First-principles data

* Ta2Si in I4/mcm: LAK density of states within about 0.4 eV of the Fermi level 0.508 states/eV per atom
* TaV2Si6 in C222, (001) surface plane, t_film = 6.4 Å: HSE06 (remark: doubtful: it includes the strain energy of another functional's geometry) surface energy 2.44 J/m²
* PdIn in Pm-3m, Fe substitutional on Pd (FePd), doped with 6.25% iron: PBEsol+DMFT largest lasting moment of a d shell in the paramagnet 2.068 μB, largest instantaneous moment of a d shell 2.377 μB
* kesterite copper zinc germanium sulfide, Sc substitutional on Cu (ScCu) (site 1 of 2), 1 of 8 replaced: HSE06 (remark: doubtful: the moment doesn't fit the electron count, so bands are partly filled on this k-mesh) calculated widest gap near the Fermi level 1.389 eV, calculated gap between filled and empty levels 0.000 eV, net spin moment of the cell 1.25 μB, largest spin moment on one atom 0.380 μB [experiment: undoped Cu2ZnGeS4 (kesterite, I-4): band gap = 1.85 eV (direct)]
* Au5Cu2 in C2/c, (110) surface plane, t_film = 8.9 Å: HSE06 calculated band gap 0.00 eV
* Ti2IrPtCu2Al2 in P-4m2, Pb substitutional on Al (PbAl), 1 of 8 replaced: GGA-PBEsol substitution energy 2.14 eV
* RhCu5Al6 in Cmmm, (010) surface plane, t_film = 18.9 Å: GAM work function 4.56 eV
* MnFe in P-3m1: MGGAC density of states within about 0.4 eV of the Fermi level 1.027 states/eV per atom
* TiMoS2Te2 in P-6m2, neutral S vacancy, 24-atom cell: r²SCAN+rVV10 density of states within about 0.4 eV of the Fermi level 0.454 states/eV per atom, net spin moment of the cell 0.001 μB, largest spin moment on one atom 0.000 μB
* CaRuSn in P4/nmm, (100) surface, 11.3 Å film: LDA calculated band gap 0.00 eV
* Nb4W5 in I4/mmm: optB88-vdW calculated band gap 0.00 eV
* Ca3Pd in Pnma: GGA-PBEsol density of states within about 0.4 eV of the Fermi level 0.665 states/eV per atom
* In2SeS, neutral Se vacancy in a sheet, 32-atom cell: HSE06 calculated widest gap near the Fermi level 1.646 eV, calculated gap between filled and empty levels 1.646 eV
* CuInSn in P4/nmm, neutral antisite Cu on the Sn sublattice (CuSn), 24-atom supercell: r²SCAN mean outward shift of the defect site's first shell of neighbours -0.019 Å, largest shift of a host atom 0.185 Å
* Sr6RhPt in P-31c, neutral Pt interstitial (Pt_i), 32-atom host supercell, chemical potentials taken from the elemental phases: TM (remark: doubtful: it includes the strain energy of another functional's geometry) defect formation energy -0.75 eV
* La4Ag3Sn in I4/mmm, (100) surface plane, t_film = 8.1 Å: HSE06 (remark: doubtful: it includes the strain energy of another functional's geometry) surface energy 0.77 J/m²
* Ge3C2 in Imm2: r²SCAN density of states within about 0.4 eV of the Fermi level 0.053 states/eV per atom
* K2CdGeSe4 in I-42m, (001) surface plane, t_film = 6.8 Å: GGA-PBEsol calculated band gap 0.21 eV
* WIr, (110) film, about 8 Å thick ({100} on the underlying cubic axes), with Pt for the outermost Ir: HSE12 work function 4.77 eV
* Sr2GeAs2 in P2_1/c: HSE06 (remark: doubtful) refractive index at 589 nm 3.544
* SnPtGe in F-43m: GGA-PBEsol density of states within about 0.4 eV of the Fermi level 0.415 states/eV per atom
* FrCuO in Cmcm, F substitutional on O (FO), doped with 12.5% fluorine: r²SCAN lattice constant a 6.207 Å, lattice constant b 10.65 Å, lattice constant c 4.996 Å, mean distance from the doped site to its 2 nearest neighbours 1.982 Å, change in volume per atom 1.498 %
* TbIrSi3 in I4mm: HSE06 calculated band gap 0.00 eV
* CrAl in Fd-3m, neutral antisite Cr on the Al sublattice (CrAl), 32-atom supercell: r²SCAN (remark: doubtful) mean outward shift of the defect site's first shell of neighbours -0.055 Å, largest shift of a host atom 0.080 Å